A neutral vacancy on the N sublattice (VN) (site 1 of 8) in GeSi$_{5}$N$_{8}$ (space group No. 6) (28 atoms per supercell, pure elements as reference) was studied in SevenNet-0 (machine-learned potential), where its E$_{form}$ equals 4.03 eV.
The neutral H interstitial (H$_\text{i}$) in GaAl$_{4}$As$_{5}$ (space group No. 8) (30 atoms per supercell, pure elements as reference) was studied in PBEsol (remark: doubtful: it includes the strain energy of another functional's geometry), where its E$_{form}$ equals 1.54 eV.
A neutral Co-on-Fe antisite (CoFe) in MoFeCo$_{2}$P$_{2}$ (space group No. 189) (36 atoms per supercell, pure elements as reference) was studied in PET-OMat-S (machine-learned potential), where its E$_{form}$ equals 0.08 eV.
Within PET-MAD-S 1.6 (machine-learned potential), a neutral vacancy on the C sublattice (VC) in In$_{2}$CO (space group No. 156) (36 atoms per supercell, pure elements as reference) is found to have an E$_{form}$ of -1.48 eV.
Within PBEsol, a neutral vacancy on the Pb sublattice (VPb) in rocksalt lead monotelluride (tellurium-rich, 32 atoms/cell) is found to have an E$_{form}$ of 1.47 eV.
A neutral Te-on-Ge antisite (TeGe) in α-germanium(II) telluride (space group No. 160) (tellurium-rich, 32 atoms/cell) was studied in r²SCAN, where its E$_{form}$ equals 0.69 eV.
Within AM05, a neutral vacancy on the Si sublattice (VSi) (next to 3 Ge, 5 Mo and 2 Si) in Mo$_{3}$GeSi$_{5}$ (space group No. 42) (27 atoms per supercell, pure elements as reference) (remark: doubtful: it includes the strain energy of another functional's geometry) is found to have an E$_{form}$ of 3.19 eV.
Within PBEsol, a neutral Cu-on-Y antisite (CuY) in Y$_{2}$AuCuSb$_{4}$ (space group No. 115) (32 atoms per supercell, pure elements as reference) is found to have an E$_{form}$ of 3.91 eV.